Computed values

With DD-PBE0 + transition-state theory with r2SCAN prefactors, we obtain for H_i in a-Ga$_{2}$O$_{3}$ (model 3 (180 atoms/cell)) (remark: a learned potential made the glass; the activation energy is too high, to judge by measurements) a log10 of the defect's diffusivity in cm²/s (charge +1, at 100 °C) of -15.1, a log10 of the defect's diffusivity in cm²/s (charge +1, at 200 °C) of -12.4, a log10 of the defect's diffusivity in cm²/s (charge +1, at 300 °C) of -10.6 and a log10 of the defect's diffusivity in cm²/s (charge +1, at 400 °C) of -9.4. With HSE06 + transition-state theory with r2SCAN prefactors, we obtain for H at an interstitial site in amorphous In-Ga-Zn oxide (In:Ga:Zn = 1:4:1 at. ratio) (model 6 (174 atoms/cell)) (remark: a learned potential made the glass; the activation energy is too high, to judge by measurements) a log10 of the defect's diffusivity in cm²/s (charge +1, at 100 °C) of -19.3, a log10 of the defect's diffusivity in cm²/s (charge +1, at 200 °C) of -15.4, a log10 of the defect's diffusivity in cm²/s (charge +1, at 300 °C) of -12.9 and a log10 of the defect's diffusivity in cm²/s (charge +1, at 400 °C) of -11.1. With r2SCAN + transition-state theory, we obtain for amorphous gallium zinc oxide (Ga:Zn = 1:2 in atomic ratio) with interstitial hydrogen (model 6 (156 atoms/cell)) (remark: a learned potential made the glass; the activation energy is too high, to judge by measurements) a log10 of the defect's diffusivity in cm²/s (at 100 °C, Fermi level at the conduction band minimum, with trapping at charge -1) of -14.3, a log10 of the defect's diffusivity in cm²/s (at 200 °C, Fermi level at the conduction band minimum, with trapping at charge -1) of -11.6, a log10 of the defect's diffusivity in cm²/s (at 300 °C, Fermi level at the conduction band minimum, with trapping at charge -1) of -9.9 and a log10 of the defect's diffusivity in cm²/s (at 400 °C, Fermi level at the conduction band minimum, with trapping at charge -1) of -8.6. With HSE06 (relaxed in HSE06) + transition-state theory with r2SCAN prefactors, we obtain for amorphous tin zinc oxide (Sn:Zn = 1:2 in atomic ratio) with interstitial hydrogen (model 3 (154 atoms/cell)) (remark: a learned potential made the glass; the activation energy is too high, to judge by measurements on In-Ga-Zn oxides) a log10 of the defect's diffusivity in cm²/s (charge +1, at 100 °C) of -17.3, a log10 of the defect's diffusivity in cm²/s (charge +1, at 200 °C) of -13.9, a log10 of the defect's diffusivity in cm²/s (charge +1, at 300 °C) of -11.8 and a log10 of the defect's diffusivity in cm²/s (charge +1, at 400 °C) of -10.2. Calculations on H at an interstitial site in amorphous In-Ga-Mg oxide (In:Ga:Mg = 1:1:1 at. ratio) (model 6 (154 atoms/cell)) with HISS + transition-state theory with r2SCAN prefactors (remark: a learned potential made the glass; the activation energy is too high, to judge by measurements on In-Ga-Zn oxides) yield a log10 of the defect's diffusivity in cm²/s (at 100 °C, Fermi level at the conduction band minimum, with trapping at charge -1) of -29.4, a log10 of the defect's diffusivity in cm²/s (at 200 °C, Fermi level at the conduction band minimum, with trapping at charge -1) of -23.2, a log10 of the defect's diffusivity in cm²/s (at 300 °C, Fermi level at the conduction band minimum, with trapping at charge -1) of -19.2 and a log10 of the defect's diffusivity in cm²/s (at 400 °C, Fermi level at the conduction band minimum, with trapping at charge -1) of -16.5. With HSE06 + transition-state theory with r2SCAN prefactors, we obtain for amorphous gallium zinc oxide (Ga:Zn = 5:1 in atomic ratio) with interstitial hydrogen (model 6 (174 atoms/cell)) (remark: a learned potential made the glass; the activation energy is too high, to judge by measurements) a log10 of the defect's diffusivity in cm²/s (at 100 °C, Fermi level at the conduction band minimum, with trapping at charge -1) of -24.4, a log10 of the defect's diffusivity in cm²/s (at 200 °C, Fermi level at the conduction band minimum, with trapping at charge -1) of -19.4 and a log10 of the defect's diffusivity in cm²/s (at 300 °C, Fermi level at the conduction band minimum, with trapping at charge -1) of -16.1. Calculations on amorphous indium germanium oxide (In:Ge = 5:1 in atomic ratio) with interstitial hydrogen (mean across samples) with DD-PBE0 + transition-state theory with r2SCAN prefactors (remark: a learned potential made the glass; the activation energy is too high, to judge by measurements on In-Ga-Zn oxides) yield a log10 of the defect's diffusivity in cm²/s (at 100 °C, Fermi level at the conduction band minimum, with trapping at charge -1) of -16.8, a log10 of the defect's diffusivity in cm²/s (at 200 °C, Fermi level at the conduction band minimum, with trapping at charge -1) of -13.6, a log10 of the defect's diffusivity in cm²/s (at 300 °C, Fermi level at the conduction band minimum, with trapping at charge -1) of -11.6 and a log10 of the defect's diffusivity in cm²/s (at 400 °C, Fermi level at the conduction band minimum, with trapping at charge -1) of -10.1. Calculations on amorphous indium gallium oxide (In:Ga = 1:1 in atomic ratio) with interstitial hydrogen (model 5 (180 atoms/cell)) with HSE06 + transition-state theory with r2SCAN prefactors (remark: a learned potential made the glass; the activation energy is too high, to judge by measurements) yield a log10 of the defect's diffusivity in cm²/s (charge +1, at 100 °C) of -17.9, a log10 of the defect's diffusivity in cm²/s (charge +1, at 200 °C) of -14.3, a log10 of the defect's diffusivity in cm²/s (charge +1, at 300 °C) of -11.9 and a log10 of the defect's diffusivity in cm²/s (charge +1, at 400 °C) of -10.2. Calculations on interstitial H in amorphous In-Mg oxide (In:Mg = 5:1) (145-atom sample no. 6) with HSE06 (relaxed in HSE06) + transition-state theory with r2SCAN prefactors (remark: a learned potential made the glass; the activation energy is too high, to judge by measurements on In-Ga-Zn oxides) yield a log10 of the defect's diffusivity in cm²/s (charge +1, at 100 °C) of -21.9, a log10 of the defect's diffusivity in cm²/s (charge +1, at 200 °C) of -17.5, a log10 of the defect's diffusivity in cm²/s (charge +1, at 300 °C) of -14.7 and a log10 of the defect's diffusivity in cm²/s (charge +1, at 400 °C) of -12.7. Calculations on an O vacancy in amorphous Ga-Zn oxide (Ga:Zn = 1:5) (150-atom sample no. 6) with HSE06 (relaxed in HSE06) + transition-state theory with r2SCAN prefactors (remark: a learned potential made the glass; not checked against measurements; corrected for the glass's own relaxation) yield a log10 of the defect's diffusivity in cm²/s (charge +2, at 100 °C) of -21.8, a log10 of the defect's diffusivity in cm²/s (charge +2, at 200 °C) of -17.0, a log10 of the defect's diffusivity in cm²/s (charge +2, at 300 °C) of -13.9 and a log10 of the defect's diffusivity in cm²/s (charge +2, at 400 °C) of -11.7. Calculations on H at an interstitial site in amorphous In-W-Zn oxide (In:W:Zn = 3:1:2 at. ratio) (model 5 (155 atoms/cell)) with HSE06 (relaxed in HSE06) + transition-state theory with r2SCAN prefactors (remark: a learned potential made the glass; the activation energy is too high, to judge by measurements on In-Ga-Zn oxides) yield a log10 of the defect's diffusivity in cm²/s (charge +1, at 100 °C) of -17.9, a log10 of the defect's diffusivity in cm²/s (charge +1, at 200 °C) of -14.5, a log10 of the defect's diffusivity in cm²/s (charge +1, at 300 °C) of -12.3 and a log10 of the defect's diffusivity in cm²/s (charge +1, at 400 °C) of -10.8. Calculations on interstitial H in amorphous In-Ti oxide (In:Ti = 5:1) (155-atom sample no. 4) with HISS + transition-state theory with r2SCAN prefactors (remark: a learned potential made the glass; the activation energy is too high, to judge by measurements on In-Ga-Zn oxides) yield a log10 of the defect's diffusivity in cm²/s (charge +1, at 100 °C) of -15.2, a log10 of the defect's diffusivity in cm²/s (charge +1, at 200 °C) of -12.3, a log10 of the defect's diffusivity in cm²/s (charge +1, at 300 °C) of -10.4 and a log10 of the defect's diffusivity in cm²/s (charge +1, at 400 °C) of -9.1. With HSE06 (relaxed in HSE06) + transition-state theory with r2SCAN prefactors, we obtain for interstitial H in amorphous In2O3 (in cells of 150 atoms) (model 1 (150 atoms/cell)) (remark: a learned potential made the glass; the activation energy is too high, to judge by measurements on In-Ga-Zn oxides) a log10 of the defect's diffusivity in cm²/s (charge +1, at 100 °C) of -17.5, a log10 of the defect's diffusivity in cm²/s (charge +1, at 200 °C) of -14.1, a log10 of the defect's diffusivity in cm²/s (charge +1, at 300 °C) of -11.8 and a log10 of the defect's diffusivity in cm²/s (charge +1, at 400 °C) of -10.3. Calculations on low-density a-InGaZnO$_{4}$ (5.24 g/cm³) with interstitial H (mean across samples) with DD-PBE0 + transition-state theory with r2SCAN prefactors (remark: a learned potential made the glass; the activation energy is too high, to judge by measurements) yield a log10 of the defect's diffusivity in cm²/s (at 100 °C, Fermi level at the conduction band minimum, with trapping at charge -1) of -23.8, a log10 of the defect's diffusivity in cm²/s (at 200 °C, Fermi level at the conduction band minimum, with trapping at charge -1) of -19.0, a log10 of the defect's diffusivity in cm²/s (at 300 °C, Fermi level at the conduction band minimum, with trapping at charge -1) of -15.9 and a log10 of the defect's diffusivity in cm²/s (at 400 °C, Fermi level at the conduction band minimum, with trapping at charge -1) of -13.7. With r2SCAN + transition-state theory, we obtain for H at an interstitial site in amorphous In-Si-Zn oxide (In:Si:Zn = 3:1:2 at. ratio) (model 6 (145 atoms/cell)) (remark: a learned potential made the glass; the activation energy is too high, to judge by measurements on In-Ga-Zn oxides) a log10 of the defect's diffusivity in cm²/s (charge +1, at 100 °C) of -15.3, a log10 of the defect's diffusivity in cm²/s (charge +1, at 200 °C) of -12.5, a log10 of the defect's diffusivity in cm²/s (charge +1, at 300 °C) of -10.7 and a log10 of the defect's diffusivity in cm²/s (charge +1, at 400 °C) of -9.5. With HISS + transition-state theory with r2SCAN prefactors, we obtain for amorphous indium tungsten oxide (In:W = 5:1 in atomic ratio) with interstitial hydrogen (model 3 (165 atoms/cell)) (remark: a learned potential made the glass; the activation energy is too high, to judge by measurements on In-Ga-Zn oxides) a log10 of the defect's diffusivity in cm²/s (at 100 °C, Fermi level at the conduction band minimum, with trapping at charge -1) of -23.3, a log10 of the defect's diffusivity in cm²/s (at 200 °C, Fermi level at the conduction band minimum, with trapping at charge -1) of -18.5, a log10 of the defect's diffusivity in cm²/s (at 300 °C, Fermi level at the conduction band minimum, with trapping at charge -1) of -15.4 and a log10 of the defect's diffusivity in cm²/s (at 400 °C, Fermi level at the conduction band minimum, with trapping at charge -1) of -13.2. With r2SCAN + transition-state theory, we obtain for H at an interstitial site in amorphous In-Ga-Zn oxide (In:Ga:Zn = 3:1:1 at. ratio) (mean across samples) (remark: a learned potential made the glass; the activation energy is too high, to judge by measurements) a log10 of the defect's diffusivity in cm²/s (charge +1, at 100 °C) of -18.1 and a log10 of the defect's diffusivity in cm²/s (charge +1, at 200 °C) of -14.5. With DD-PBE0 + transition-state theory with r2SCAN prefactors, we obtain for H at an interstitial site in amorphous In-Ga-Zn oxide (In:Ga:Zn = 3:2:1 at. ratio) (model 5 (174 atoms/cell)) (remark: a learned potential made the glass; the activation energy is too high, to judge by measurements) a log10 of the defect's diffusivity in cm²/s (charge +1, at 100 °C) of -14.3 and a log10 of the defect's diffusivity in cm²/s (charge +1, at 200 °C) of -11.7. Calculations on interstitial H in amorphous In-Zn oxide (In:Zn = 2:1) (mean over samples) with HSE06 + transition-state theory with r2SCAN prefactors (remark: a learned potential made the glass; the activation energy is too high, to judge by measurements) yield a log10 of the defect's diffusivity in cm²/s (at 100 °C, Fermi level at the conduction band minimum, with trapping at charge -1) of -18.1, a log10 of the defect's diffusivity in cm²/s (at 200 °C, Fermi level at the conduction band minimum, with trapping at charge -1) of -14.6 and a log10 of the defect's diffusivity in cm²/s (at 300 °C, Fermi level at the conduction band minimum, with trapping at charge -1) of -12.3.